First-principles data

formula	theory	remark	result
Mo0.25W0.75Se2/bismuth selenide heterobilayer	HSE06 with r2SCAN's spin-orbit shift	unreliable, as it has next to no gap	computed energy gap of Bi2Se3 0.915 eV; computed energy gap of Mo0.25W0.75Se2 1.74 eV
tin selenide/lead iodide heterobilayer	HSE06 with r2SCAN's spin-orbit shift	-	computed energy gap of PbI2 2.54 eV; computed energy gap of SnSe 1.51 eV
lanthanum oxyiodide/copper tungsten sulfide heterobilayer	HSE06 with r2SCAN's spin-orbit shift	-	computed energy gap of Cu2WS4 2.48 eV; computed energy gap of LaOI 4.50 eV
MoTeSe/Mo0.5W0.5Se2 heterobilayer	HSE06 with r2SCAN's spin-orbit shift	-	computed energy gap of Mo0.5W0.5Se2 1.76 eV; computed energy gap of MoTeSe 1.59 eV
PtTeSe on SnS	HSE06 with r2SCAN's spin-orbit shift	-	computed energy gap of SnS 2.13 eV; computed energy gap of PtTeSe 1.13 eV
MgPSe3/hafnium disulfide heterobilayer	HSE06 with r2SCAN's spin-orbit shift	-	computed energy gap of HfS2 2.01 eV; computed energy gap of MgPSe3 3.04 eV
WTeS/palladium disulfide heterobilayer	HSE06 with r2SCAN's spin-orbit shift	-	computed energy gap of PdS2 2.21 eV; computed energy gap of WTeS 1.65 eV
phosphorene/platinum diselenide heterobilayer	HSE06 with r2SCAN's spin-orbit shift	-	computed energy gap of PtSe2 1.74 eV; computed energy gap of phosphorene 1.55 eV